crystal  case  method  remark  reaction energy with each species adsorbed separately [eV]
the reaction Al(iPr-amd)(C2H5)2* → Al(C2H5)2* + iPr-amd* on Al-terminated Ni2Al3(10-11)  iPr-amd: N,N'-diisopropylacetamidinate  optB88-vdW//rev-vdW-DF2  this method puts whole depositions too far uphill  -0.30